At the r²SCAN level, the Σ13 (320)[001] symmetric tilt grain boundary in bcc W shows a minimum W-W internuclear distance of 2.48 Å.